Computed values

Zr2SSeTe2 (space group P3m1)
functional: LDA
volume per atom: 25.3 Å³/atom